DFT results

formula  space group  functional  result
CaNi2P2  No. 129  r2SCAN  modulus of rigidity (G) 56.0 GPa; E-modulus 146 GPa; Poisson's ratio σ 0.31; volumetric mass density 5.09 g/cm^3; bulk modulus 125 GPa; universal elastic anisotropy (A_U) 0.13
Ba3Sr3InGa2  P-62m  r2SCAN  electronic density of states at the Fermi level N(E_F) 0.50 per eV per atom
SrCa2Si3O9  No. 2  r2SCAN with spin–orbit coupling  spin splitting ΔE_VB 0.00 meV; linear spin-splitting coefficient for holes 0.00 eV Å; conduction-band spin splitting 0.00 meV; CB spin-splitting coefficient α 0.00 eV Å
Ra2AcTaO6  No. 12  r2SCAN  effective mass of electrons along the crystallographic b axis 0.50 m_e; electron effective mass m_e* at 7° from c 0.53 m_e; effective electron mass at 7° to the a* axis 3.0 m_e
V5Fe6Zn  No. 71  r2SCAN  calculated E_gap 0.00 eV
Cu5Zn7  No. 12  r2SCAN  volume-normalised absorption cross-section of a small spherical particle in water over 400–700 nm 17 μm²/μm³; volume-normalised absorption cross-section of a small spherical particle in water over 700–1350 nm 1.3 μm²/μm³
Sc8IrGa2  No. 12  r2SCAN  elastic constant C46 2.4 GPa
Sc3MgN  No. 8  r2SCAN  Sc 3d partial density of states at the Fermi level per eV per Sc atom 0.91; N 2p partial density of states at the Fermi level per eV per N atom 0.048
TlSrAlF6  No. 74  r2SCAN  number of electrons in occupied 6s states per Tl atom 1.9; occupied Tl 6s band centre relative to the VBM -1.41 eV; number of electrons in occupied 6p states per Tl atom 0.3; occupied Tl 6p band centre relative to the VBM -2.46 eV; number of electrons in occupied 3p states per Al atom 0.5; occupied Al 3p band centre relative to the VBM -4.21 eV
La3YSb2  No. 71  r2SCAN+rVV10  saturation magnetic polarisation J_s 0.14 T; spin polarization at E_F 0.0 %
Fr5ReO6  No. 12  r2SCAN  average volume of francium atoms by Bader partitioning 36.3 Å3; average volume of rhenium atoms by Bader partitioning 8.9 Å3; average volume of oxygen atoms by Bader partitioning 15.2 Å3
Li2CoCrO4  No. 10  HSE06  calculated E_g^dir 3.80 eV
Sr2SnGe2  Cmmm  r2SCAN  L* 69; redness (a*) 0.00; CIELAB b* -4; C* 4
NaAuCl6  No. 12  r2SCAN+rVV10  convex hull distance ΔE_hull 68 meV per atom; cohesive energy (E_coh) 2.39 eV per atom; volumetric mass density 3.13 g/cm^3; formation enthalpy with spin-orbit coupling -0.792 eV per atom
TbDyS2Cl2  Pmm2  r2SCAN+rVV10 shifted to the HSE06 gap  refractive index n (λ → ∞) 2.10; clamped-ion dielectric permittivity ε(∞) 4.40; n at 589 nm 2.18; double refraction at long wavelengths 0.180; double refraction for 589 nm light 0.226; Abbe's number 19
Cu6Zn2Sn  No. 12  r2SCAN  ε′(633 nm) -16; imaginary part of the relative permittivity at 633 nm 15
Tl2SnS2  No. 14  r2SCAN+rVV10  average volume of thallium atoms by Bader partitioning 29.8 Å3; average volume of tin atoms by Bader partitioning 23.9 Å3; average volume of sulfur atoms by Bader partitioning 27.6 Å3
NbRu  No. 51  r2SCAN  average volume of niobium atoms by Bader partitioning 13.2 Å3; average volume of ruthenium atoms by Bader partitioning 18.4 Å3
Zr6CBi  No. 148  r2SCAN  Zr 4d partial density of states at the Fermi level per eV per Zr atom 0.49; C 2p partial density of states at the Fermi level per eV per C atom 0.076; Bi 6s partial density of states at the Fermi level per eV per Bi atom 0.006; Bi 6p partial density of states at the Fermi level per eV per Bi atom 0.047
Pd7InAs2  No. 139  r2SCAN  average volume of palladium atoms by Bader partitioning 17.1 Å3; average volume of indium atoms by Bader partitioning 15.0 Å3; average volume of arsenic atoms by Bader partitioning 14.8 Å3
SrMg2S3  P-3m1  r2SCAN  effective mass of electrons in the (001) plane 0.47 m_e; electron effective mass along the c axis 0.59 m_e
Mg4IrZn  I4/mcm  r2SCAN  density of states at the Fermi level with spin-orbit coupling 0.42 per eV per atom; cohesive energy E_c including the spin-orbit interaction 2.68 eV per atom
Zr3CuO  No. 63  r2SCAN  L* 79; redness (a*) 0.00; CIELAB b* 4; C* 4
Na2TlNpS4  No. 10  r2SCAN  maximum spin moment within an atomic sphere 2.67 μ_B